We ran DFT (r2SCAN) on Bi3Rh4Nb4Sb (No. 215) and found that its calculated bandgap energy is 0.00 eV.
Experimentally, Nb2O5 (H, P2/m) has a highest zone-centre phonon of 995 cm⁻¹ (298 K). When Nb2O5 (No. 43) is calculated with DFT (PBEsol) (remark: without LO-TO splitting), the maximum zone-center phonon frequency (no LO-TO splitting) is 988 cm⁻¹.
When Y2Co4AlGa3 (Amm2) is calculated with hybrid DFT (HSE06), the ΔHf is -0.24 eV/atom.
When FrAgF5 (C2/m) (+2% biaxial strain in the (010) plane, other dimensions held) is calculated with DFT (r2SCAN), the average distance from each atom to its closest neighbor is 2.140 angstrom, the shortest F–X distance (X in the first shell) is 1.911 angstrom and the distance from F to its farthest first-shell neighbor is 2.108 angstrom.
When Ni2CuAgO4 (No. 187) is calculated with DFT (PBEsol), the calculated bandgap energy is 0.00 eV.
We ran PET-OMAD-S (machine-learned potential) on MoV3Si2Ge2 (No. 25) and found that its lowest zone-center optical phonon frequency (negative if imaginary) is 113.2 cm⁻¹.
When Hf3CuN4 (No. 221) is calculated with DFT (PBEsol), the ΔHf is -1.38 eV/atom.
We ran optB88-vdW on Ca2ZnTe2S (Immm) and found that its hole effective mass (harmonic mean over directions) is 0.487 m_e.